MACE-MPA-0 (machine-learned potential) gives Al4PbSi (No. 160) (remark: doubtful: it relaxed to a cell whose proportions differ from the given one's by over 8%) a lowest q = 0 optical phonon frequency ν_opt (minus sign if imaginary) of 59.37 cm^-1. DFT-PBEsol gives ScAlP2 (P3m1) a lowest q = 0 optical phonon frequency ν_opt (minus sign if imaginary) of 66.80 cm^-1. PET-OMat-S (machine-learned potential) gives PbSn2C3 (No. 156) a lowest q = 0 optical phonon frequency ν_opt (minus sign if imaginary) of 66.04 cm^-1. PET-OMAD-S (machine-learned potential) gives IrPt2Te6 (No. 12) a lowest q = 0 optical phonon frequency ν_opt (minus sign if imaginary) of 48.72 cm^-1. PET-OMat-S (machine-learned potential) predicts that cubic perovskite caesium lead fluoride has a lowest q = 0 optical phonon frequency ν_opt (minus sign if imaginary) of 25.35 cm^-1. DFT-r2SCAN predicts that K2HF (No. 123) has a lowest q = 0 optical phonon frequency ν_opt (minus sign if imaginary) of 91.53 cm^-1, an average electronic part of the relative permittivity of 2.243, a n∞ (orientational average) of 1.498 and a signed birefringence (nε − nω) of -0.008. DFT-PBEsol predicts that MgZnTe2 (R3m) (at 0.5 GPa) has a lowest q = 0 optical phonon frequency ν_opt (minus sign if imaginary) of 38.22 cm^-1. DFT (LDA) predicts that Mo2SSe2Te (P3m1) (+1.5% biaxial strain in the (0001) plane) has a lowest q = 0 optical phonon frequency ν_opt (minus sign if imaginary) of 27.57 cm^-1. SevenNet-0 (machine-learned potential) gives Mg4SnSiO8 (No. 12) a lowest q = 0 optical phonon frequency ν_opt (minus sign if imaginary) of 141.9 cm^-1. MACE-MPA-0 (machine-learned potential) predicts that HfTa (No. 123) (at the lattice parameters of NbTa) has a lowest q = 0 optical phonon frequency ν_opt (minus sign if imaginary) of 103.2 cm^-1. PET-OMAD-S (machine-learned potential) predicts that HgGaAlTe4 (No. 82) has a lowest q = 0 optical phonon frequency ν_opt (minus sign if imaginary) of 38.22 cm^-1. SevenNet-0 (machine-learned potential) gives an isolated sheet of TaSTe (+1% in-plane biaxial strain) a lowest q = 0 optical phonon frequency ν_opt (minus sign if imaginary) of 75.42 cm^-1.